Simulation summary

formula, space group, case, theory, remark, ⁹¹Zr nuclear quadrupole coupling constant (NQCC) [MHz]
monoclinic zirconia, No. 14, "vacancy–Mg complex (V_O–Mg_Zr), charge -1, spin 1/2, on the O site with 3 Zr at a mean 2.09 Å, about C1 symmetry, nucleus: Zr with 6 O at 2.04 to 2.26 Å, with the most spin", DD-PBE0 on HSE06 geometries, not checked against measurements, -48.2